M'-TaLuO$_{4}$ (space group P2/c) by r²SCANh → computed direct band gap 5.91 eV, computed fundamental gap including spin–orbit effects 5.51 eV, volumetric mass density 9.81 g/cc, E$_{compound}$ − E$_{competing}$ phases -65 meV/atom; vs expt.: TaLuO4 (phase not stated): density 9.75 g/cm³
AlCsO$_{2}$ (space group Fd-3m) by DFT-HSE06 → computed direct band gap 6.23 eV
NaPrTc2O6 (space group R32) by DFT-HSE06 (remark: 4f levels left out) → computed direct band gap 2.73 eV
YSiTe$_{3}$ (space group P2$_{1}$/c) by r²SCAN+rVV10 → computed direct band gap 1.61 eV
AgTl$_{2}$AsSe$_{4}$ (space group I-42m) by DFT-HSE06 → computed direct band gap 1.01 eV
β-FeLiPO$_{4}$ by PBE+U → computed direct band gap 3.52 eV
Be$_{2}$ZnN$_{2}$ (space group I-4m2) by DFT-HSE06 → computed direct band gap 3.59 eV, volumetric mass density 4.04 g/cc, E$_{compound}$ − E$_{competing}$ phases 50 meV/atom
TaSiI$_{3}$Cl$_{5}$ (space group Pm) by DFT-HSE06 → computed direct band gap 2.29 eV